DFT results

ordered Mo₀.₇₅W₀.₂₅TeSe (Pm)
functional: HSE06+D3
ρ: 7.966 g/cm^3
mean nearest-neighbour distance: 2.570 Å
lattice constant a: 5.820 Å
b: 3.373 Å
c lattice constant: 13.78 Å
lattice parameter β (conventional cell): 90.08 °

Ge₃SSeTe (Imm2)
functional: SG4
remark: doubtful: it relaxed to a cell whose proportions differ from the given one's by over 8%
enthalpy of formation: -0.17 eV/atom

LaRhIn2 (Cmcm)
functional: DFT (PBEsol)
near-Fermi-level density of states (DOS, window half-width ≈ 0.4 eV): 0.494 states/eV per atom

YZrCo₂Al (Imm2)
functional: DFT (PBEsol)
calculated energy band gap: 0.00 eV

ordered Ba₀.₅Sr₀.₅Ir (Pmc2₁)
functional: DFT (r2SCAN)
enthalpy of formation: -0.32 eV/atom

Pt₆AgAu (P4/mmm), (1,1) superlattice
functional: MACE-MPA-0 (machine-learned potential)
compression modulus: 197 GPa

Mg₂CrMoN₄ (P6̄m2), (1,1) superlattice
functional: RPA@r²SCAN
enthalpy of formation: -0.85 eV/atom

Te₂As₂S, sheet, bilayer, parallel stacking, Te over Te
functional: HSE06+D3
IP: 5.02 eV